First-principles data

In2B2Al3P7 in No. 160, constrained to the In2B2Al3As7 lattice / PBEsol (remark: doubtful: the gap is so narrow that the bands may be crossed or inverted) / theoretical minimum vertical band gap 0.046 eV